Computed values

auricupride (Cu3Au), (111)-oriented surface, 4.3 Å film / optB86b-vdW (remark: doubtful: the k-mesh, or the interpolation on it, may be too coarse) / density of states N(E) averaged over approximately E_F ± 0.2 eV: 0.315 states/eV per atom
alpha-molybdenum diboride, (11-20)-oriented surface, 7.5 Å film / DFT (r2SCAN) / density of states N(E) averaged over approximately E_F ± 0.2 eV: 0.639 states/eV per atom
Pt2Mo-type VNi2 [Immm], (001) surface, 15.0 Å film / DFT-PBE / density of states N(E) averaged over approximately E_F ± 0.2 eV: 1.090 states/eV per atom
RuCoAl2 [#123] / PW91 / density of states N(E) averaged over approximately E_F ± 0.2 eV: 0.543 states/eV per atom / avg. Fermi velocity v_F: 3.989 10⁵ m/s
Au5Ag [#12], (110)-oriented surface, 10.9 Å film / DFT (r2SCAN) / density of states N(E) averaged over approximately E_F ± 0.2 eV: 0.281 states/eV per atom
tetragonal rutile vanadium dioxide, (001)-oriented surface, 5.7 Å film / DFT-PBE / density of states N(E) averaged over approximately E_F ± 0.2 eV: 0.502 states/eV per atom / degree of spin polarisation around E_F: 99.22 % / maximum local spin moment: 0.836 μ_B
AuGaAl [#99], (110)-oriented surface, 8.6 Å film / DFT-PBEsol / density of states N(E) averaged over approximately E_F ± 0.2 eV: 0.331 states/eV per atom
PdCuSn2 [#58], (010)-oriented surface, 7.0 Å film / DFT-PBEsol (remark: doubtful) / density of states N(E) averaged over approximately E_F ± 0.2 eV: 0.439 states/eV per atom
MgMnN2 [#122], (110)-oriented surface, 8.0 Å film / DFT-PBEsol (remark: doubtful) / density of states N(E) averaged over approximately E_F ± 0.2 eV: 0.694 states/eV per atom
PtNiGeSi [#31], (100)-oriented surface, 7.1 Å film / DFT-PBE / density of states N(E) averaged over approximately E_F ± 0.2 eV: 0.488 states/eV per atom
CuBiOTe [P4/nmm], (100) surface, 6.0 Å film / DFT-PBE (remark: doubtful) / density of states N(E) averaged over approximately E_F ± 0.2 eV: 0.153 states/eV per atom
Co2NiSi6 [#71] / DFT (LDA) / density of states N(E) averaged over approximately E_F ± 0.2 eV: 0.238 states/eV per atom
AgGaSeTe [#8], (010)-oriented surface, 5.9 Å film / optB88-vdW (remark: doubtful: the cells may differ in a second way, such as a distortion that only some of them made, so their differences needn't come from the stated change) / density of states N(E) averaged over approximately E_F ± 0.2 eV: 0.605 states/eV per atom
Ta2CN [#44] / DFT-PBEsol / density of states N(E) averaged over approximately E_F ± 0.2 eV: 0.511 states/eV per atom
ThCr2Si2-type LaPd2As2, (100)-oriented surface, 4.3 Å film / WC / density of states N(E) averaged over approximately E_F ± 0.2 eV: 0.543 states/eV per atom
Al2Cu [#164], (10-10)-oriented surface, 10.0 Å film / DFT-PBE / density of states N(E) averaged over approximately E_F ± 0.2 eV: 0.356 states/eV per atom
L12 PtNi3 [#221], (111)-oriented surface, 8.3 Å film / DFT-PBEsol / density of states N(E) averaged over approximately E_F ± 0.2 eV: 1.661 states/eV per atom / degree of spin polarisation around E_F: -68.51 % / maximum local spin moment: 0.736 μ_B
ZrTiN2 [#166], (11-20)-oriented surface, 4.7 Å film / DFT (r2SCAN) (remark: doubtful) / density of states N(E) averaged over approximately E_F ± 0.2 eV: 0.523 states/eV per atom
B27 titanium monosilicide / DFT-PBE / density of states N(E) averaged over approximately E_F ± 0.2 eV: 0.311 states/eV per atom
B2 MgAu [Pm-3m], (110) surface, 9.2 Å film / DFT-PBE (remark: doubtful) / density of states N(E) averaged over approximately E_F ± 0.2 eV: 0.369 states/eV per atom
ruthenium aluminide [#198] / DFT (LDA) / density of states N(E) averaged over approximately E_F ± 0.2 eV: 0.744 states/eV per atom
WMo2 [#12], (010)-oriented surface, 4.4 Å film / DFT (r2SCAN) / density of states N(E) averaged over approximately E_F ± 0.2 eV: 0.989 states/eV per atom
chromium phosphide [#194], (11-20)-oriented surface, 6.0 Å film / DFT (LDA) (remark: doubtful) / density of states N(E) averaged over approximately E_F ± 0.2 eV: 1.006 states/eV per atom
AuAl [#11] / PBE+D3(BJ) / density of states N(E) averaged over approximately E_F ± 0.2 eV: 0.234 states/eV per atom